DFT (PBEsol) gives Ti diffusion along the (21-31) twin boundary in hcp Ru (remark: the same calculation in r2SCAN missed its lab check) a substitutional Ti energy relative to the most stable Ti site there of 0.00 eV, a substitutional titanium–ruthenium vacancy pair energy relative to the most stable titanium state there of 1.02 eV and an excess energy of interstitial or interstitialcy Ti over the most favorable Ti state there of 1.46 eV.